Computed values

MgSc2Zn (P4mm), Ga substituting for Zn, 1 in 8 / OFR2 / density of states within about 0.4 eV of the Fermi level 0.929 states/eV per atom